Calculated properties

| Compound | Symmetry | Case | Theory | Remark | Result |
|---|---|---|---|---|---|
| K4Ag2Se | No. 122 | neutral Ag vacancy, Ag-rich chemical potentials | r²SCAN+rVV10 | - | ΔE_f -0.36 eV |
| CsRu4GaAl2Ge | No. 129 | - | r²SCAN+rVV10 | - | shear modulus G 41 GPa; Young's modulus of elasticity 100 GPa |
| Ge2NF | No. 122 | - | r2SCAN meta-GGA | - | density 5.62 g/cm³; decomposition energy ΔE_d (compound minus competing phases) 734 meV atom⁻¹; E_coh per atom 3.51 eV per atom; total density of states (TDOS) at E_F 0.16 per eV per atom |
| Zn16Ge16AsN31 | No. 1 | - | r2SCAN meta-GGA | - | magnetic moment 0.00 μ_B/atom |
| Y4HfN5 | No. 166 | - | r2SCAN meta-GGA | - | calculated band-gap energy 0.00 eV |
| LiNb8B3O8 | No. 164 | - | r2SCAN meta-GGA | - | density 5.86 g/cm³; decomposition energy ΔE_d (compound minus competing phases) 280 meV atom⁻¹; E_coh per atom 6.51 eV per atom; total density of states (TDOS) at E_F 0.55 per eV per atom |
| RbCaAl3Si5O16 | No. 2 | - | r²SCAN+rVV10 | - | ΔH_f -3.16 eV per atom |
| Ca2HfO4 | Pmc21 | (001) surface | r2SCAN meta-GGA | may be polar | surface energy 1.37 J/m2 |